Simulation summary

Calculations on the vacancy–silicon complex (v<sub>In</sub>–Si<sub>In</sub>) in bixbyite indium oxide (Ia-3, No. 206) with r2SCAN (remark: the host may rearrange around Si_In–v_In(+3); the host may rearrange around Si_In–v_In(+2)) yield a (3+/2+) thermodynamic transition level above the valence band edge of -0.32 eV.
With PBE0, we obtain for hafnium-site scandium (Sc<sub>Hf</sub>) in monoclinic hafnium oxide (P2<sub>1</sub>/c, No. 14) (remark: the host may rearrange around Sc_Hf(+1)) a (+/0) thermodynamic transition level above the valence band edge of 0.65 eV.
With r2SCAN, we obtain for the sulfur–phosphorus complex (S<sub>P</sub>–P<sub>In</sub>) in cubic indium phosphide (F-43m, No. 216) (remark: at or just beyond a band edge in HSE06) a (2+/+) thermodynamic transition level above the valence band edge of -0.12 eV.
With DD-RSH-CAM, we obtain for uranium-site tantalum (Ta<sub>U</sub>) in delta-uranium trioxide (remark: The perfect crystal gains by a distortion that a defect or a carrier set off in another calculation, so it is probably unstable at 0 K, and these numbers are for the undistorted form) a (0/-) thermodynamic transition level above the valence band edge of 3.91 eV and a (0/-) thermodynamic transition level below the conduction band edge of 0.62 eV.
With DD-RSH-CAM, we obtain for a native chlorine interstitial (Cl<sub>i</sub>) in matlockite-type strontium fluorochloride (P4/nmm, No. 129) (remark: further charges may be stable) a (+/-) thermodynamic transition level above the valence band edge of 3.64 eV and a (+/-) thermodynamic transition level below the conduction band edge of 5.77 eV.
Calculations on a missing zinc atom (v<sub>Zn</sub>) in CaO<sub>4</sub>Zn<sub>3</sub> (Cm, No. 8) (at (0.24, 0, 0.89), Wyckoff 2a) with r2SCAN with HSE06 band edges (remark: further charges may be stable) yield a (3+/2+) thermodynamic transition level above the valence band edge of 0.26 eV, a (3+/2+) thermodynamic transition level below the conduction band edge of 2.77 eV, a (2+/0) thermodynamic transition level above the valence band edge of 0.75 eV, a (2+/0) thermodynamic transition level below the conduction band edge of 2.27 eV, a (-/2-) thermodynamic transition level above the valence band edge of 1.67 eV and a (-/2-) thermodynamic transition level below the conduction band edge of 1.36 eV.
With HSE06, we obtain for N vacancy in InAl3N4 (Cm) (site 2a at 0.42 0 0.73) (remark: further charges may be stable) a (+/0) thermodynamic transition level above the valence band edge of 3.46 eV and a (+/0) thermodynamic transition level below the conduction band edge of 0.04 eV.
Calculations on a native niobium interstitial (Nb<sub>i</sub>) in fergusonite yttrium niobate with HSE06 yield a (5+/4+) thermodynamic transition level above the valence band edge of 2.34 eV, a (5+/4+) thermodynamic transition level below the conduction band edge of 2.90 eV, a (4+/3+) thermodynamic transition level above the valence band edge of 2.42 eV, a (4+/3+) thermodynamic transition level below the conduction band edge of 2.82 eV, a (3+/2+) thermodynamic transition level above the valence band edge of 2.83 eV and a (3+/2+) thermodynamic transition level below the conduction band edge of 2.41 eV.
Calculations on Pm on Cd's site in CdAlSbS (R3m) with HSE06 (remark: 4f levels left out) yield a (+/0) thermodynamic transition level above the valence band edge of 1.02 eV and a (+/0) thermodynamic transition level below the conduction band edge of 0.02 eV.
Calculations on scandium-site zirconium (Zr<sub>Sc</sub>) in Cu<sub>2</sub>InO<sub>4</sub>Sc (P-3m1, No. 164) with DD-RSH-CAM (remark: further charges may be stable) yield a (+/0) thermodynamic transition level above the valence band edge of 2.82 eV and a (+/0) thermodynamic transition level below the conduction band edge of 0.07 eV.
With r2SCAN with HSE06 band edges, we obtain for a nitrogen interstitial defect (N<sub>i</sub>) in hexagonal lanthanum oxide (remark: further charges may be stable) a (3+/2+) thermodynamic transition level above the valence band edge of 1.13 eV, a (3+/2+) thermodynamic transition level below the conduction band edge of 4.16 eV, a (2+/+) thermodynamic transition level above the valence band edge of 1.65 eV, a (2+/+) thermodynamic transition level below the conduction band edge of 3.63 eV, a (+/0) thermodynamic transition level above the valence band edge of 2.13 eV and a (+/0) thermodynamic transition level below the conduction band edge of 3.15 eV.
Calculations on antisite oxygen on the fluorine sublattice (O<sub>F</sub>) in yttrium oxyfluoride (YOF) (Pnma, No. 62) with DD-RSH-CAM yield a (0/-) thermodynamic transition level above the valence band edge of 3.04 eV and a (0/-) thermodynamic transition level below the conduction band edge of 5.47 eV.
Calculations on a hydrogen interstitial defect (H<sub>i</sub>) in BaO<sub>7</sub>Si<sub>2</sub>Zn<sub>2</sub> (Cmcm, No. 63) with HSE06 yield a (+/-) thermodynamic transition level above the valence band edge of 4.15 eV and a (+/-) thermodynamic transition level below the conduction band edge of 1.12 eV.
With HSE06, we obtain for N on Se's site in MgZn3Se4 (I-42m) (remark: further charges may be stable) a (0/-) thermodynamic transition level above the valence band edge of 0.03 eV and a (0/-) thermodynamic transition level below the conduction band edge of 2.65 eV.
Calculations on a silicon divacancy (v<sub>Si</sub>–v<sub>Si</sub>) in 4H-silicon carbide with HSE06 (remark: v_Si–v_Si(-2) can rearrange into a lower defect; v_Si–v_Si(-3) can rearrange into a lower defect; the host may rearrange around v_Si–v_Si(-3)) yield a (2-/3-) thermodynamic transition level above the valence band edge of 2.60 eV and a (2-/3-) thermodynamic transition level below the conduction band edge of 0.54 eV.
With r2SCAN with HSE06 band edges, we obtain for indium-site tin (Sn<sub>In</sub>) in GaIn<sub>3</sub>O<sub>6</sub> (R-3, No. 148) a (+/0) thermodynamic transition level above the valence band edge of 2.97 eV and a (+/0) thermodynamic transition level below the conduction band edge of 0.02 eV.
Calculations on a native calcium interstitial (Ca<sub>i</sub>) in CaSnSr (Pnma, No. 62) with DD-RSH-CAM (remark: further charges may be stable) yield a (2+/+) thermodynamic transition level above the valence band edge of 0.58 eV, a (2+/+) thermodynamic transition level below the conduction band edge of 0.03 eV, a (+/0) thermodynamic transition level above the valence band edge of 0.61 eV and a (+/0) thermodynamic transition level below the conduction band edge of 0.00 eV.
Calculations on Cl on O's site in SnTaO3 (C2) (site 4c at 0.15 0.63 0.34) with HSE06 yield a (+/0) thermodynamic transition level above the valence band edge of 0.06 eV and a (+/0) thermodynamic transition level below the conduction band edge of 0.00 eV.
Calculations on N on Se's site next to a vacancy of Zn in zinc-blende ZnSe (F-43m) with HSE06 (remark: the host may rearrange around N_Se–v_Zn(+1); N_Se–v_Zn can rearrange into a lower defect) yield a (+/2-) thermodynamic transition level above the valence band edge of 0.71 eV and a (+/2-) thermodynamic transition level below the conduction band edge of 1.70 eV.
Calculations on a missing aluminum atom (v<sub>Al</sub>) in AlCa<sub>3</sub>P<sub>3</sub> (Pnma, No. 62) with HSE06 yield a (3+/2+) thermodynamic transition level above the valence band edge of 0.45 eV, a (3+/2+) thermodynamic transition level below the conduction band edge of 1.11 eV, a (2+/+) thermodynamic transition level above the valence band edge of 0.56 eV, a (2+/+) thermodynamic transition level below the conduction band edge of 1.00 eV, a (+/2-) thermodynamic transition level above the valence band edge of 0.68 eV and a (+/2-) thermodynamic transition level below the conduction band edge of 0.88 eV.
With r2SCAN with HSE06 band edges, we obtain for Li on Zn's site in AgZnPO4 (P21) (site 2a at 0.48 0.69 0.17) (remark: further charges may be stable) a (0/-) thermodynamic transition level above the valence band edge of 1.73 eV and a (0/-) thermodynamic transition level below the conduction band edge of 2.17 eV.
With HSE06, we obtain for antisite magnesium on the silver sublattice (Mg<sub>Ag</sub>) in AgMgO<sub>4</sub>V (Pnma, No. 62) a (+/0) thermodynamic transition level above the valence band edge of 2.66 eV and a (+/0) thermodynamic transition level below the conduction band edge of 1.16 eV.
With r2SCAN with HSE06 band edges, we obtain for a native oxygen interstitial (O<sub>i</sub>) in Ge<sub>2</sub>MgO<sub>5</sub> (P-1, No. 2) a (2+/+) thermodynamic transition level above the valence band edge of 0.73 eV, a (2+/+) thermodynamic transition level below the conduction band edge of 3.93 eV, a (+/0) thermodynamic transition level above the valence band edge of 1.08 eV, a (+/0) thermodynamic transition level below the conduction band edge of 3.58 eV, a (0/-) thermodynamic transition level above the valence band edge of 2.76 eV and a (0/-) thermodynamic transition level below the conduction band edge of 1.90 eV.
Calculations on carbon-site nitrogen (N<sub>C</sub>) in magnesium sesquicarbide (Mg<sub>2</sub>C<sub>3</sub>) (C2/m, No. 12) (Wyckoff site 4i, x = 0.2, y = 0, z = 0.24) with DD-RSH-CAM yield a (+/-) thermodynamic transition level above the valence band edge of 2.01 eV and a (+/-) thermodynamic transition level below the conduction band edge of 0.61 eV.
Calculations on Ba on Ag's site in BaAg2PdF6 (C2/m) with r2SCAN with HSE06 band edges (remark: further charges may be stable) yield a (+/0) thermodynamic transition level above the valence band edge of 1.70 eV and a (+/0) thermodynamic transition level below the conduction band edge of 1.59 eV.
With r2SCAN with HSE06 band edges, we obtain for a hydrogen interstitial defect (H<sub>i</sub>) in silver metaphosphate (AgPO<sub>3</sub>) (P2<sub>1</sub>/c, No. 14) a (+/-) thermodynamic transition level above the valence band edge of 2.69 eV and a (+/-) thermodynamic transition level below the conduction band edge of 1.14 eV.
Calculations on antimony-site tellurium (Te<sub>Sb</sub>) in CuNiS<sub>3</sub>Sb (P2<sub>1</sub>2<sub>1</sub>2<sub>1</sub>, No. 19) with r2SCAN with HSE06 band edges yield a (+/0) thermodynamic transition level above the valence band edge of 1.23 eV and a (+/0) thermodynamic transition level below the conduction band edge of 0.19 eV.
With HSE06, we obtain for interstitial Cu in Cu2HfSe3 (C2/m) a (+/0) thermodynamic transition level above the valence band edge of 1.21 eV and a (+/0) thermodynamic transition level below the conduction band edge of 0.06 eV.
With HSE06, we obtain for silicon-site iron (Fe<sub>Si</sub>) in SSeSi (P2<sub>1</sub>/c, No. 14) a (+/0) thermodynamic transition level above the valence band edge of 0.00 eV, a (+/0) thermodynamic transition level below the conduction band edge of 3.69 eV, a (0/-) thermodynamic transition level above the valence band edge of 0.90 eV, a (0/-) thermodynamic transition level below the conduction band edge of 2.80 eV, a (-/2-) thermodynamic transition level above the valence band edge of 2.84 eV and a (-/2-) thermodynamic transition level below the conduction band edge of 0.85 eV.
Calculations on the hydrogen–hydrogen complex (H<sub>i</sub>–H<sub>i</sub>) in HZO (HfZrO<sub>4</sub>) (Pc, No. 7) (alloy in an ordered configuration) with HSE06 yield a (2+/0) thermodynamic transition level above the valence band edge of 3.80 eV, a (2+/0) thermodynamic transition level below the conduction band edge of 1.78 eV, a (0/2-) thermodynamic transition level above the valence band edge of 3.97 eV and a (0/2-) thermodynamic transition level below the conduction band edge of 1.61 eV.
With HSE06, we obtain for a missing selenium atom (v<sub>Se</sub>) in AlMgSe<sub>4</sub>Y (Imma, No. 74) (Wyckoff site 8i, x = 0.24, y = 0.25, z = 1.0) (remark: further charges may be stable) a (2+/+) thermodynamic transition level above the valence band edge of 1.31 eV, a (2+/+) thermodynamic transition level below the conduction band edge of 0.09 eV, a (+/0) thermodynamic transition level above the valence band edge of 1.37 eV and a (+/0) thermodynamic transition level below the conduction band edge of 0.02 eV.
With r2SCAN, we obtain for the antimony–platinum complex (Sb<sub>Si</sub>–Pt<sub>Si</sub>) in diamond cubic silicon a (+/0) thermodynamic transition level above the valence band edge of 0.41 eV and a (0/-) thermodynamic transition level above the valence band edge of 0.69 eV.